## Rb2NaMnO4 in P21/m
r2SCAN+U results
local magnetic moment on Mn: 1.54 μB

## tetragonal CuNi₃Se₄ in P4̄m2
HSE06 results
calculated VBM–CBM gap: 0.0 eV

## Li2CaNb2O7 in Imm2
r2SCAN + spin-orbit coupling results
spin splitting of the valence band: 0.00 meV
energy separation of the spin-split conduction bands: 5 meV
linear spin-splitting coefficient of the conduction band: 0.14 eV Å

## tetragonal ordered Nb₂Ga₀.₅Al₀.₅ in P4/mcc
r2SCAN results
volume-normalized absorption cross section of a small nanosphere in water (400–700 nm): 13 μm²/μm³
volume-normalized absorption cross section of a small nanosphere in water (700–1350 nm): 3.9 μm²/μm³